DFT results

diffusion Monte Carlo on cohesion (with LDA's fixed nodes, against r2SCAN) run on monoclinic MgB2C6 (P2_1/c, monoclinic) finished: DMC correction to E_coh = -0.12 eV/atom
r2SCAN run on NaLiCuOF2 (P1) finished: computed Eg = 0.32 eV
r2SCAN run on Fe3CoBe16Si4 (P-43m) finished: volume per atom = 8.2 Å³ per atom
r2SCAN+rVV10 run on tetragonal NaLiS (P4/nmm, tetragonal) finished: formation energy from the elements = -1.36 eV/atom
r2SCAN run on tetragonal ZnScO (P4/nmm, tetragonal) finished: volume per atom = 15.8 Å³ per atom
r2SCAN run on BaCrMoTe4 (P1) (remark: the magnetic order is undecided) finished: largest site-resolved magnetic moment = 3.17 Bohr magnetons, saturation magnetization = 0.17 T, absolute DOS spin polarization at EF = 35 %, ferromagnetic stabilization energy relative to the lowest competing magnetic order = 0.0 meV per magnetic atom
r2SCAN run on orthorhombic CdBeO2 (Pbca, orthorhombic) finished: formation energy from the elements = -1.97 eV/atom
r2SCAN run on orthorhombic IrAlSi(301) slab (Pnma, orthorhombic) finished: surface formation energy = 1.16 J/m2
HSE06 run on rhombohedral MgBe6C2N2 (R-3m, rhombohedral) finished: computed Eg = 2.82 eV
r2SCAN run on Nb2Fe3Al (P63/mmc) finished: formation energy from the elements = -0.20 eV/atom
r2SCAN+rVV10 run on Rh2RuTe6 (P-31m) finished: calculated density = 8.32 g/cm3, energy relative to competing phases = 104 meV/atom, atomisation energy per atom = 4.06 eV/atom, Fermi-level density of states = 0.41 per eV per atom
r2SCAN run on orthorhombic RbAgFeF6 (Imma, orthorhombic) finished: formation energy from the elements = -2.30 eV/atom
r2SCAN run on YFe3Ir2 (P6/mmm) finished: calculated density = 10.82 g/cm3, energy relative to competing phases = 166 meV/atom, atomisation energy per atom = 5.67 eV/atom, Fermi-level density of states = 0.93 per eV per atom
r2SCAN run on tetragonal Ba2CuCoN2 (P4_2/mnm, tetragonal) finished: formation energy from the elements = -0.43 eV/atom
r2SCAN+rVV10 run on monoclinic Ca6As2S3 (C2/m, monoclinic) finished: formation energy from the elements = -1.87 eV/atom
r2SCAN run on hexagonal Cr2ZnC (P6_3/mmc, hexagonal) finished: largest site-resolved magnetic moment = 1.45 Bohr magnetons, saturation magnetization = 0.00 T, absolute DOS spin polarization at EF = 0.00 %, ferromagnetic stabilization energy relative to the lowest competing magnetic order = -96 meV per magnetic atom